DFT results

| crystal | space group | case | method | result |
|---|---|---|---|---|
| B2 CoAl | Pm-3m | Mn substituting for Al, 3.12% Mn | SOGGA11 | density of states within about 0.4 eV of the Fermi level 0.556 states/eV per atom; spin polarisation near the Fermi level 8.27 %; net spin moment of the cell 5.098 μB; largest spin moment on one atom 3.037 μB |
| PdAu9Ag2 | P4/mmm | Pt substituting for Au (site 3 of 4), 1 in 36 | r²SCAN | density of states within about 0.4 eV of the Fermi level 0.279 states/eV per atom |
| AgCuInMg | F-43m | In-site Ga (GaIn), 1 out of 8 | TM | density of states within about 0.4 eV of the Fermi level 0.229 states/eV per atom |
| I12RuY7 | R-3 | I-site Br (BrI) (site 1 of 2), 1 out of 24 | rMS-RPBEl | density of states within about 0.4 eV of the Fermi level 0.404 states/eV per atom; spin polarisation near the Fermi level -20.88 %; net spin moment of the cell 1.964 μB; largest spin moment on one atom 0.147 μB |
| Sr2TiTaO6 | Fm-3m | neutral Sr vacancy, 30-atom cell | BEEF-vdW | density of states within about 0.4 eV of the Fermi level 0.179 states/eV per atom |
| Au2Pd5Zn2 | C2/m | neutral Zn-site vacancy (VZn), 36-atom supercell | HSE06 | density of states within about 0.4 eV of the Fermi level 0.344 states/eV per atom |
| LaO3Ti | R-3c | O-site F (FO), 1 out of 18 | PBEsol | density of states within about 0.4 eV of the Fermi level 0.551 states/eV per atom |
| Hf3NiSi3 | C2/m | Si-site Ga (GaSi) (next to 7 Hf, 1 Ni and 1 Si), 1 out of 18 | r²SCAN | density of states within about 0.4 eV of the Fermi level 0.425 states/eV per atom |
| CoFe6Ge | R-3m | Fe-site Cr (CrFe) (next to 3 Co, 10 Fe and 1 Ge), 1 out of 24 | r2SCAN-L | density of states within about 0.4 eV of the Fermi level 0.690 states/eV per atom; spin polarisation near the Fermi level -22.37 %; net spin moment of the cell 64.61 μB; largest spin moment on one atom 2.675 μB |
| Al6Ba5 | P-6m2 | neutral Ba interstitial (Ba_i), 33-atom supercell | r2SCAN+D4 | density of states within about 0.4 eV of the Fermi level 0.552 states/eV per atom |
| AgHfZn14 | Amm2 | - | v2-sregTM | density of states within about 0.4 eV of the Fermi level 0.299 states/eV per atom |
| Mo4CoGaSe2S6 | R3m | - | PBEsol | density of states within about 0.4 eV of the Fermi level 0.473 states/eV per atom; spin polarisation near the Fermi level -15.96 %; largest spin moment on one atom 0.724 μB; energy of mixing from Mo4CoGaS8 and Mo4CoGaSe8 in the F-43m structure 4.184 meV/atom |